DFT results

compound; case; method; remark; initial-state Ga 1s binding-energy shift (relative to its element's mean in the defect-free film) [eV]; initial-state Ga 1s binding-energy shift (relative to the same atom without the defect) [eV]
a-InGaZnO4; "Ga atom (bonded to 4 O; 2.95 Å from the defect) at an O vacancy (charge 0; the missing O was bonded to 3 In and 1 Zn; nearest metals In at 1.3 Å, In at 2.1 Å, Zn at 2.2 Å, In at 2.9 Å and Ga at 3.0 Å)"; r2SCAN; "not checked against measurements; a learned potential made the glass; with the core hole its sign may differ"; 0.18; 0.22